Relaxed structures from a DFT study of La on Al's site next to interstitial H in Al2O3 (R-3c)

They can include metastable forms, forms that only their symmetry keeps from distorting, and reference structures, such as a clean host or a free molecule. Many lattices were held, and may come from another functional. Learned potentials proposed many of the starting structures, and made any amorphous part.

A supercell with the defect (75 Al, 1 H, 1 La and 114 O atoms, net moment 1 μB), relaxed in HSE06:
191
Lattice="4.7596 10.9917 -4.3321 7.1393 -9.6178 -4.3321 -11.8989 -1.374 -4.3321" pbc="T T T"
Al -0.006 0.004 -11.072
Al -0.009 -2.737 -10.583
Al -2.385 1.361 -10.586
Al 2.379 1.363 -10.586
O -3.109 -5.387 -9.753
O -0.915 -4.137 -9.774
O -3.098 -2.865 -9.755
O 1.651 -2.856 -9.76
O 4.04 -1.25 -9.751
O -0.733 -1.249 -9.752
O -3.321 -0.009 -9.766
O 1.461 -0.002 -9.751
O 6.236 0.005 -9.771
O -0.715 1.28 -9.781
O -3.112 2.853 -9.755
O -0.933 4.116 -9.755
O 4.036 1.262 -9.747
O 1.654 2.835 -9.747
O -3.135 5.362 -9.746
Al -4.756 -5.505 -8.909
Al 0 -5.489 -8.911
Al 2.39 -1.374 -8.913
Al 7.139 -1.372 -8.906
Al 4.759 2.743 -8.898
Al -4.769 2.753 -8.909
Al -0.004 2.752 -8.921
Al -2.44 6.851 -8.908
Al -2.391 -1.374 -8.845
Al -4.758 -8.249 -8.422
Al -2.369 -4.122 -8.433
Al 2.395 -4.118 -8.432
Al -4.767 -0.005 -8.438
Al -0.009 0.008 -8.439
Al 4.765 0.001 -8.421
Al 9.52 -0.001 -8.418
Al -2.392 4.135 -8.434
Al 2.372 4.073 -8.422
Al -4.771 8.258 -8.413
O -3.925 -1.432 -7.658
O -1.716 0.012 -7.696
O -3.837 -9.623 -7.589
O -6.411 -8.366 -7.594
O -1.661 -8.356 -7.576
O -4.035 -6.775 -7.582
O 0.717 -6.756 -7.571
O -6.223 -5.517 -7.597
O -1.463 -5.501 -7.575
O 3.309 -5.479 -7.568
O -4.047 -4.27 -7.607
O 0.752 -4.266 -7.594
O 5.507 -4.228 -7.585
O -1.559 -2.675 -7.649
O -6.44 -2.645 -7.595
O 3.144 -2.639 -7.6
O 7.878 -2.631 -7.587
O 0.977 -1.412 -7.622
O 5.693 -1.371 -7.594
O 10.441 -1.371 -7.593
O -6.41 -0.104 -7.574
O 3.125 -0.111 -7.579
O 7.871 -0.113 -7.597
O -4.065 1.526 -7.608
O 0.759 1.522 -7.606
O 5.494 1.485 -7.59
O 10.247 1.483 -7.596
O 3.312 2.739 -7.574
O 8.063 2.737 -7.59
O -6.234 2.764 -7.579
O -1.448 2.784 -7.595
O -4.047 4.033 -7.599
O 0.73 4.01 -7.574
O 5.486 4.007 -7.573
O -6.418 5.615 -7.592
O -1.667 5.608 -7.571
O 3.106 5.585 -7.575
O -3.848 6.881 -7.585
O -6.419 8.138 -7.586
O -1.667 8.133 -7.576
O -4.028 9.734 -7.572
O 0.912 6.833 -7.525
Al -4.816 -2.805 -6.792
Al 0.083 -2.789 -6.777
Al -2.419 1.473 -6.79
Al -7.14 -6.885 -6.745
Al -2.393 -6.879 -6.736
Al 2.368 -6.841 -6.719
Al 4.781 -2.747 -6.744
Al 9.525 -2.745 -6.737
Al -7.14 1.389 -6.734
Al 2.401 1.368 -6.734
Al 7.14 1.367 -6.741
Al -4.77 5.509 -6.744
Al -0.017 5.478 -6.721
Al 4.759 5.484 -6.727
Al -2.383 9.621 -6.731
H -0.068 0.023 -6.542
Al -4.779 -5.505 -6.257
Al -0.01 -5.508 -6.258
Al 4.771 -5.503 -6.257
Al -7.133 -1.362 -6.26
Al 2.41 -1.401 -6.258
Al 7.153 -1.371 -6.254
Al -9.527 2.754 -6.255
Al -4.768 2.778 -6.256
Al 0.009 2.756 -6.264
Al 4.771 2.751 -6.255
Al -2.378 6.881 -6.259
Al 7.133 6.863 -6.255
Al 2.38 -9.587 -6.242
Al 2.357 6.855 -6.242
La -2.377 -1.366 -5.727
O 4.036 -9.734 -5.437
O 6.407 -8.152 -5.44
O 1.642 -8.132 -5.396
O -0.923 -6.879 -5.407
O 3.839 -6.868 -5.408
O -3.122 -5.688 -5.405
O 1.646 -5.627 -5.407
O 6.42 -5.621 -5.418
O -5.623 -4.064 -5.443
O -0.734 -4.007 -5.42
O 4.072 -4.028 -5.412
O -3.52 -3.145 -5.394
O 1.586 -2.852 -5.444
O -8.068 -2.733 -5.408
O 6.229 -2.749 -5.423
O -10.238 -1.479 -5.392
O -5.462 -1.487 -5.426
O 4.049 -1.496 -5.42
O -7.87 0.116 -5.407
O 1.747 0.128 -5.39
O 6.39 0.113 -5.447
O -3.346 0.514 -5.395
O -10.442 1.368 -5.417
O -5.747 1.429 -5.403
O -0.954 1.4 -5.398
O 3.865 1.39 -5.406
O 1.656 2.633 -5.409
O 6.407 2.641 -5.421
O -7.895 2.65 -5.406
O -3.098 2.794 -5.445
O -5.492 4.25 -5.42
O -0.711 4.243 -5.41
O 4.027 4.236 -5.415
O -3.306 5.533 -5.415
O 1.462 5.488 -5.396
O 6.204 5.495 -5.417
O -0.731 6.76 -5.409
O 4.02 6.77 -5.436
O 1.654 8.361 -5.434
O 6.417 8.352 -5.404
O 3.834 9.616 -5.434
O -0.271 -1.528 -5.348
Al 4.762 -8.244 -4.574
Al 2.437 -4.173 -4.576
Al -9.519 0.003 -4.565
Al 4.766 -0.006 -4.581
Al 2.383 4.121 -4.566
Al -2.366 4.19 -4.577
Al 4.762 8.242 -4.571
Al -2.38 -4.253 -4.539
Al -4.87 0.068 -4.539
Al 0.116 0.053 -4.531
Al 2.376 -6.889 -4.083
Al -4.816 -2.835 -4.095
Al 0.109 -2.773 -4.068
Al 4.76 -2.764 -4.1
Al -7.177 1.406 -4.089
Al 2.431 1.389 -4.085
Al -2.43 1.475 -4.09
Al 0.02 5.501 -4.084
Al 4.754 5.5 -4.087
O -3.989 -1.275 -3.355
O -1.487 -0.029 -3.357
O 3.111 -5.402 -3.252
O -1.657 -2.83 -3.339
O 3.104 5.387 -3.257
O 0.938 -4.147 -3.235
O 3.122 -2.875 -3.235
O 0.774 -1.257 -3.179
O -6.23 0.012 -3.245
O 3.317 0.007 -3.237
O -4.059 1.293 -3.19
O 0.75 1.265 -3.243
O -1.645 2.879 -3.238
O 3.115 2.869 -3.243
O 0.926 4.117 -3.244
Al -2.378 -1.375 -2.395
Al 2.418 -1.378 -2.384
Al 0.006 2.749 -2.399
Al 0.032 -0.017 -1.904
